DFT results

## Gd3MgAlS7 (P6_3, #173)
r2SCAN shifted to the HSE06 gap results
ordinary refractive index at 589 nm: 2.48
n (E ∥ c, λ = 589 nm): 2.47

## MgMnF4 (C2/c)
r2SCAN+U shifted to the HSE06 gap results
n (E ∥ c, λ = 589 nm): 1.46
refractive index along the b axis at 589 nm: 1.46
refractive index along a* (λ = 589 nm): 1.47
measured: MgMnF4 (phase not stated): refractive index 1.452 (at 589 nm, greatest principal value), refractive index 1.42 (at 589 nm, middle principal value)

## K2TlAlO4 (I-4)
r2SCAN shifted to the HSE06 gap results
ordinary refractive index at 589 nm: 1.88
n (E ∥ c, λ = 589 nm): 1.82

## Hg3Nb2(SO4)F10 (Fdd2, #43)
r2SCAN+rVV10 shifted to the HSE06 gap results
refractive index n_a at 589 nm: 2.11
refractive index along the b axis at 589 nm: 2.12
n (E ∥ c, λ = 589 nm): 1.80

## KHfSe2F (P2_1/m, #11)
r2SCAN+rVV10 shifted to the HSE06 gap results
refractive index at 589 nm nearly normal to the bc plane: 2.12
589 nm refractive index for polarization 4° off the c-axis: 2.47
refractive index along the b axis at 589 nm: 3.13

## TlCu2O4 (C2/c, #15)
r2SCAN shifted to the HSE06 gap results
refractive index along a* (λ = 589 nm): 2.47
refractive index along the b axis at 589 nm: 3.39
n (E ∥ c, λ = 589 nm): 3.15

## CuInZrSeS2 (Cmcm, #63)
r2SCAN shifted to the HSE06 gap results
refractive index n_a at 589 nm: 3.87
refractive index along the b axis at 589 nm: 3.40
n (E ∥ c, λ = 589 nm): 4.21

## CdSnCl4 (P2/m, #10)
r2SCAN+rVV10 shifted to the HSE06 gap results
refractive index at 589 nm nearly normal to the bc plane: 2.02
refractive index along the b axis at 589 nm: 2.10
589 nm refractive index for polarization 6° off the c-axis: 2.13

## TlMnGe2Br8 (P-1)
r2SCAN+U+rVV10 shifted to the HSE06 gap results
RI at 589 nm (vibration direction 42° from a): 1.98
589 nm refractive index for polarization 38° off the c-axis: 2.22
principal refractive index at 589 nm (47° from b): 2.39

## LaCoSeO6 (P312, #149)
r2SCAN+U shifted to the HSE06 gap results
ordinary refractive index at 589 nm: 2.11
n (E ∥ c, λ = 589 nm): 2.04

## Sr2PbTe3 (Immm)
r2SCAN shifted to the HSE06 gap+SOC results
refractive index n_a at 589 nm: 3.52
refractive index along the b axis at 589 nm: 4.14
n (E ∥ c, λ = 589 nm): 3.30

## NaC3O3N3H3Cl (P6_3/mmc, #194)
r2SCAN shifted to the HSE06 gap results
ordinary refractive index at 589 nm: 1.76
n (E ∥ c, λ = 589 nm): 1.46

## ZnTe (Pmmn, #59)
r2SCAN+rVV10 shifted to the HSE06 gap results
refractive index n_a at 589 nm: 3.01
refractive index along the b axis at 589 nm: 3.15
n (E ∥ c, λ = 589 nm): 2.95
measured: ZnTe (F-43m): refractive index 3.1 (single crystal, at 590 nm); ZnTe (cubic, point group -43m, F-43m): refractive index 2.93 (single crystal, at 690 nm)

## KBiCdBr6 (P-31c)
r2SCAN shifted to the HSE06 gap+SOC results
ordinary refractive index at 589 nm: 2.16
n (E ∥ c, λ = 589 nm): 2.11

## Cs3BP2 (C2/c, #15)
r2SCAN+rVV10 shifted to the HSE06 gap results
589 nm refractive index for polarization 51° off the c-axis: 2.13
refractive index along the b axis at 589 nm: 2.14
RI at 589 nm (vibration direction 31° from a): 2.96

## MgTaMoO6 (P4_2nm, #102)
r2SCAN+U shifted to the HSE06 gap results
ordinary refractive index at 589 nm: 2.59
n (E ∥ c, λ = 589 nm): 2.56